Q: What does SevenNet-l3i5 (machine-learned potential) give for AgYSe$_2$ in C2/m?
A: The average volume per atom is 26.4 Å³/atom.

Task: estimate the PET-OMAD-S (machine-learned potential) result for MgCu4In in F-43m.
Answer: average volume per atom 14.1 Å³/atom